At the PBEsol+DMFT level, a neutral vacancy on the Ru sublattice (V_Ru) in RuAgO3 [Pmmm, No. 47] (cell size N_atoms = 30) shows a largest long-lived d-shell local moment in the paramagnetic state of 1.144 μB and a max. d-shell μ_inst of 1.944 μB.